With PBEsol at r2SCAN's lattice, we obtain for Al substituting for La complexed with Ge substituting for La in hexagonal La2O3 in #164 (charge -3, at a 4-fold site of O, C1 symmetry) an average distance between the defect Al atom and 4 neighboring O atoms of 1.801 angstrom.